* polar orthorhombic HfO2 (Pca21, No. 29), interstitial Co (Co_i) diffusion, path: the lowest for long-range travel along one line, charge +3: hybrid DFT (HSE06) (remark: a change of spin could lower the barrier; the supercell may bias an open shell's anisotropy; not checked against measurements) slope of the migration barrier with tensile biaxial strain in the (001) plane 68 meV/%, slope of the migration barrier with tensile strain under uniaxial stress along [100] 61 meV/%
* amorphous Al2O3 with 7.2 OH/nm², reaction Mo(CO)6 → Mo(CO)5* + CO at a full inhibitor layer of (dimethylamino)dimethyl(octyl)silane (bound by SiMe2(nOct)(NMe2) + H* → SiC10H23* + C2H7N; 2.7 per nm²), supercell area 1.11 nm², p_gas = 10 Pa: transition-state theory on ωB97M-V//r²SCAN+rVV10 (remark: not checked against measurements; from a constrained structure, not a true saddle; one patch of a glass that a learned potential made; the slab has a lower form; with estimated vibrations) Arrhenius activation energy of the reaction from the adsorbed state (250 °C) 6.48 eV, log10 of the rate constant of the reaction from the adsorbed state in s⁻¹ (250 °C) -50.2, log10 of the reaction probability per collision (250 °C) -60.3
* bare W(110), HfCl4 adsorbed on a full inhibitor layer of 1,3-dimethylimidazol-2-ylidene (bound by IMe → C5H7N2* + ½ H2; 3.4 per nm²), less one molecule per cell,, 1.48 nm² cell: rev-vdW-DF2//r²SCAN+rVV10 (remark: not checked against measurements; a better pose may have been missed) molecular adsorption energy (negative if bound) -0.58 eV
* β-N4Si3, Zn_i center, charge state +2, free-carrier scattering neglected, defect concentration 1 × 10²⁰ cm⁻³, directionally averaged: r²SCAN + T-matrix and Boltzmann transport (remark: this method missed its lab check on dopants that give free carriers; the defect's scattering is probably a little low; this method makes the pure crystal's conductivity far too high; rough, as an atom is too loosely held to be harmonic) lattice thermal conductivity at 200 K 194 W/(m K), lattice thermal conductivity at 400 K 96.8 W/(m K), lattice thermal conductivity at 600 K 63.7 W/(m K)
* gaseous Ru(dmpd)2, name: bis(2,4-dimethylpentadienyl)ruthenium: ωB97M-V without VV10//ωB97X-D3(BJ) (remark: not checked against measurements) mean static electronic polarizability 28.8 Å³
* the gas-phase ion-pair formation e⁻ + RhClBr2 → RhBr2⁺ + Cl⁻ + e⁻: ωB97M-V//ωB97X-D3(BJ) (remark: not checked against measurements; a ground state's spin is unsure) thermochemical threshold energy at 0 K 8.20 eV
* Si2V (P6222, No. 180), no deviation from stoichiometry: PBEsol + transition-state theory with r²SCAN vibrations (remark: the same calculation in r2SCAN missed its lab check on diffusion in compounds; leaves out a mechanism that could be faster; a lower path may exist) Arrhenius activation energy at 300 °C of the net-transport (not tracer) diffusivity of V (in the basal plane) 6.93 eV, log10 of the net-transport (not tracer) diffusivity of V in cm²/s at 100 °C (in the basal plane) -92.0, log10 of the net-transport (not tracer) diffusivity of V in cm²/s at 300 °C (in the basal plane) -59.3, log10 of the net-transport (not tracer) diffusivity of V in cm²/s at 400 °C (in the basal plane) -50.3
* the aqueous cleavage of the Si-O bond of Si(CH3)3-OH (a cluster model of a low-k organosilicate) by HF with H3O⁺, 3 further explicit waters, etchant at 1 mol/L, its parts already together, direct path with no adduct: ωB97M-V/SMD//B3LYP-D4 (remark: this method missed its lab check) Gibbs energy of the reactant complex relative to the separated reactants (25 °C) 20.8 kJ/mol, Gibbs energy of the transition state relative to the separated reactants (Si-F forms, Si-O breaks and 3 H transfers, 25 °C) 53.4 kJ/mol, Gibbs energy of the product complex relative to the separated reactants (25 °C) -11.5 kJ/mol
* I3Ir (Fddd, No. 70): r²SCAN+rVV10//rev-vdW-DF2 (remark: not checked against measurements) energy of formation (from solid Ir and I₂ gas) -0.50 eV per atom
* gas-phase reaction SiH2Cl2 → SiHCl2 + H: ωB97M(2)//PBE0-D3(BJ) (remark: not checked against measurements) reaction enthalpy at 298 K 386.2 kJ/mol
* oxygen vacancy (V_O) in amorphous indium gallium zinc oxide with In:Ga:Zn = 1:2:1, sample #8, 171 atoms: HISS + transition-state theory with r²SCAN prefactors (remark: a learned potential made the glass; not checked against measurements; corrected for the glass's own relaxation) log10 of the defect's diffusivity in cm²/s (charge +2, at 100 °C) -20.1, log10 of the defect's diffusivity in cm²/s (charge +2, at 200 °C) -16.1, log10 of the defect's diffusivity in cm²/s (charge +2, at 300 °C) -13.5, log10 of the defect's diffusivity in cm²/s (charge +2, at 400 °C) -11.8
* InGaZnO4 in the amorphous state, O atom (bonded to 1 In, 1 Ga and 2 Zn; 2.74 Å from the defect) at interstitial H (charge -1; as H on metal; nearest metals Zn at 1.7 Å, Zn at 1.8 Å, In at 2.2 Å, Zn at 2.5 Å and In at 3.2 Å): DFT (r2SCAN) (remark: not checked against measurements; a learned potential made the glass; usually not the lowest form at this charge; without the cell's charged background, about 0.2 eV higher per unit of positive charge; with the core hole its sign may differ) initial-state O 1s binding-energy shift (relative to its element's mean in the defect-free film) 0.74 eV, initial-state O 1s binding-energy shift (relative to the same atom without the defect) 0.03 eV
* 2L-SnS2 (antiparallel, AbC AcB → AbC BaC sliding), biaxial strain of +2%, stacking sequence read from the bottom up, capital letters denote anions: HSE06-D3(BJ) on r²SCAN+rVV10 geometries (remark: not checked against measurements) change in the electrostatic potential step (vacuum above minus below) -17.6 mV, switchable 2D polarization (half the magnitude of the change in the vertical dipole per area) 0.078 pC/m
* c-AsB, Sb_B center, charge state +1, 1 unpaired electron: r²SCAN + T-matrix (remark: not checked against measurements; leaves out scattering by the defect's spin or reorientation) resonant phonon-scattering frequency 1.8 THz
* SiH4* → SiH3* + H* on Mo(110) precovered with 10.7 Si/nm², cell cross-section 1.12 nm^2: optB88-vdW//rev-vdW-DF2 (remark: the same calculation in rev-vdW-DF2 missed its lab check on clean surfaces' barriers; it binds differently on the clean surface; the clean surface's value is doubtful) energy of the transition state less that on the clean surface, both relative to the gas 2.32 eV
* BaPb (Cmcm, No. 63), r2SCAN-relaxed structure, c < a < b: r²SCAN with spin–orbit coupling + Boltzmann transport with a constant relaxation time (remark: the same calculation in r2SCAN missed its lab check on Hall coefficients for a constant mean free path; a component's sign depends on the scattering that is assumed; so anisotropic that a polycrystal's value can lie far from the mean) ordinary weak-field Hall coefficient at 295 K (negative if electron-like) (field along a) -43.3 ×10⁻¹⁰ m³/C, ordinary weak-field Hall coefficient at 295 K (negative if electron-like) (field along b) 6.08 ×10⁻¹⁰ m³/C, ordinary weak-field Hall coefficient at 295 K (negative if electron-like) (field along c) -27.9 ×10⁻¹⁰ m³/C, ordinary weak-field Hall coefficient at 295 K (negative if electron-like) (averaged over directions) -21.7 ×10⁻¹⁰ m³/C
* gas-phase reaction e + Si(O)H2 → SiH2 + O⁺ + 2e: CCSD(T)//ωB97X-D3(BJ) (remark: not checked against measurements) thermochemical threshold energy at 0 K 19.74 eV
* thermal ALD of Mo3Si on Si-terminated Mo3Si(110) from Mo((CH3)3CN)2(N(CH3)2)2, then SiH4, doses: 10 Pa for 2 s then 100 Pa for 10 s, with 5 s purges: a mean-field microkinetic model on r²SCAN+rVV10//rev-vdW-DF2 (worse than guessing on published processes) (remark: this model missed its lab check; growth from the precursor alone may be false; the model has no sink for the precursor's carbon, so any that stays limits growth; saturation is unsure, as dense layers rebuild the surface; unlimited, CVD-like growth from an endless supply of gas, off the film's composition, with solid Si3N4 favoured; the precursor alone deposits more if its residues can form a compound) net Mo growth per cycle (400 °C) 1.2 atoms/nm², net Si growth per cycle (400 °C) 2.3 atoms/nm²
* the reaction CH3N(C)CH2CCH* → CH3N(C)CH2C* + CH* on Ni(111): r²SCAN+rVV10//rev-vdW-DF2 (remark: not checked against measurements) reaction energy (each species adsorbed separately) 0.62 eV
* amorphous TiO2 with 4.1 OH/nm², reaction O-H* + Ru(tmm)(CO)3 → O-Ru(CO)3(tmm·H)* (Ru(tmm)(CO)3 = tricarbonyl(trimethylenemethane)ruthenium) at a full inhibitor layer of aniline (bound by aniline + OH* → C6H6N* + H2O; 2.7 per nm²), less one molecule per cell,, supercell area 1.46 nm², p_gas = 10 Pa: transition-state theory on rev-vdW-DF2//r²SCAN+rVV10 (remark: not checked against measurements; an unconfirmed saddle; one patch of a glass that a learned potential made; with estimated vibrations) Arrhenius activation energy of the reaction from the adsorbed state (250 °C) 0.99 eV, log10 of the rate constant of the reaction from the adsorbed state in s⁻¹ (250 °C) 3.2, log10 of the reverse rate constant in s⁻¹ (250 °C) 2.8, log10 of the forward rate per site in s⁻¹, ignoring the reverse reaction (250 °C) -5.0
* wurtzite BeO (P63mc, No. 186), Y_Be center, under the most favourable growth conditions for the dopant, Δμ_Y = -0.97 eV and Δμ_Be = -0.14 eV relative to the elemental phases: r²SCAN with HSE06 band edges (remark: an unsure finite-size correction; not checked against measurements) formation energy with Fermi level at valence band top (charge -3) 33.65 eV, formation energy with Fermi level at valence band top (charge -4) 43.79 eV, formation energy with Fermi level at valence band top (charge -5) 53.32 eV
* the gas-phase reaction AlCl2(OSiH3) → AlCl(OSiH3) + Cl: CCSD(T)//PBE0-D3(BJ) (remark: not checked against measurements) bond dissociation enthalpy at 298 K 485.4 kJ/mol
* Al(CH3)3Cl* dissociation into Al(CH3)2Cl* and CH3* on the Al/Sc-terminated Al3Sc(111) surface: optB88-vdW//rev-vdW-DF2 (remark: this method puts whole depositions too far uphill; an adsorbate has partly split) reaction energy (each species adsorbed separately) -0.54 eV
* RhCl2⁻ formation by electron attachment to gas-phase RhCl3 with loss of a neutral chlorine atom: ωB97M-V//ωB97X-D3(BJ) (remark: not checked against measurements; a ground state's spin is unsure) thermochemical threshold energy at 0 K -1.44 eV